Calculated properties

crystal	system	theory	remark	¹⁷O QCC (C_Q) [MHz]
InGaZnO4 in the amorphous phase	O atom (bonded to 3 Ga; 2.61 Å from the defect) at an O vacancy holding two H (charge +2; as one H on metal and a hydroxyl; the missing O was bonded to 1 In and 2 Ga; nearest metals Ga at 1.9 Å, Ga at 2.1 Å, In at 2.3 Å, Zn at 2.9 Å and Zn at 3.1 Å)	HSE06 on r2SCAN geometries	such values missed their lab check; a learned potential made the glass; includes a lasting rearrangement of the glass	5.78